DFT results

At the PET-OMAD-S (machine-learned potential) level, YInSc2Al2N6 (No. 5) (uniaxially strained by +0.8% along [010]) shows an atomic volume of 11.1 Å³/atom.